BEEF-vdW on rescaled rev-vdW-DF2 geometries gives outward H diffusion at Mo(110) (H areal density 1.8 nm⁻², from the energetically preferred site 2.15–4.3 Å below the surface to that in the top 2.15 Å) an overall activation energy (no ZPE) of 0.36 eV.

rev-vdW-DF2//r²SCAN+rVV10 gives the reaction H(g) + H* → H2(g) (abstraction by a radical) at a surface P atom on H:InP(001)-2×2 (every dimer bearing a single H, lateral cell area of 1.39 nm²) (remark: r2SCAN+rVV10 missed its lab check on barriers; no saddle was found) an overall reaction barrier, maximum energy rise from any state to a subsequent state, including product desorption of 0.08 eV.

RPBE on rescaled rev-vdW-DF2 geometries gives O ingress at the Si-terminated (101̄2) face of TaSi₂ (O coverage 1.0 atoms/nm², from the most stable surface site to the most stable subsurface site up to 2.15 Å deep) (remark: not checked against measurements; a lower route may have been missed) an overall activation energy (no ZPE) of 3.24 eV.

BEEF-vdW on rescaled rev-vdW-DF2 geometries gives outward diffusive transport of H at the mixed Al–Sc termination of Al₃Sc(111) (1.1 at./nm² of H, subsurface-to-surface migration between the most stable sites, starting depth up to 2.15 Å) (remark: not checked against measurements) an overall activation energy (no ZPE) of 0.02 eV.

RPBE//r²SCAN+rVV10 gives the etch step (*NH)2(*O)SiF + HF(g) + HF(g) → (*NH)(*O)SiF2···*NH2 + HF(g) (HF adding across the Si-N back bond, with a second HF as the proton's relay; NH in place of two of the site's O neighbours) on α-cristobalite SiO₂(101) with 4.9 ≡Si-OH per nm² (one OH per surface Si bearing it) (1.63 nm² supercell) (remark: r2SCAN+rVV10 missed its lab check on barriers; a better way to the gas may need less; a higher saddle may lie on the way; the saddle covers only a later part of the step) an overall activation energy with desorption included, taken as the largest climb from any state to a later one of 0.51 eV.

RPBE//r²SCAN+rVV10 predicts that the etch step *Ga + *OH + HF(g) → *Ga-F + H2O(g) (HF turning OH into H2O) on hydroxylated β-Ga2O3(010), with 5.8 terminal OH and 5.8 bridging OH per nm² (cell area 1.37 nm²) (remark: not checked against measurements; a better way to the gas may need less) has an effective barrier (largest energy rise from an earlier to a later state along the pathway, including desorption) of 0.48 eV.

r²SCAN+rVV10 on rescaled rev-vdW-DF2 geometries gives outward diffusion of H at the Ir(111) surface (the most weakly bound atom of an adsorbed layer of 15.5 H atoms/nm² (9 per cell), with the others left on the surface, from its most stable site 2.15 to 4.3 Å deep to that up to 2.15 Å deep) (remark: not checked against measurements) an overall activation energy (no ZPE) of 0.27 eV.

r²SCAN+rVV10 on rescaled rev-vdW-DF2 geometries predicts that H diffusion toward the bulk at the Rh(111) surface (H coverage 1.8 atoms/nm², from the most stable surface site to the most stable subsurface site up to 2.15 Å deep) (remark: the slab may have a lower magnetic state) has an overall activation energy (no ZPE) of 0.81 eV.